As measured, CrO3 (Ama2) has a density of 2.82 g/cm³ (single crystal, X-ray density, X-ray diffraction). As measured, CrO3 (rhombic, Ama2) has a cohesive energy of 4.4911 eV per atom (0 K). When CrO₃ (space group R3) is calculated with r²SCAN+rVV10, the density is 2.76 g/cm^3, the formation energy with respect to competing phases is 179 meV/atom and the cohesive energy (E_coh) is 4.59 eV/atom. When Ag₂Ga₃Cl₁₃ (space group P1) is calculated with r²SCAN+rVV10, the density is 2.99 g/cm^3, the formation energy with respect to competing phases is 42 meV/atom and the cohesive energy (E_coh) is 2.88 eV/atom. When Ba4ScMo3F20 (space group P-1) is calculated with r²SCAN+U (remark: the magnetic order is undecided), the maximum local magnetic moment is 1.71 μB, the spontaneous magnetization is 0.06 T and the min(E_non-FM) − EFM is -4 meV per magnetic atom. When U₄RhGa₁₂ (space group Im3̄m) is calculated with DFT-r2SCAN, the maximum local magnetic moment is 2.30 μB, the spontaneous magnetization is 0.00 T, the spin polarization ratio at the Fermi energy (absolute value) is 0.0 % and the min(E_non-FM) − EFM is -76 meV per magnetic atom.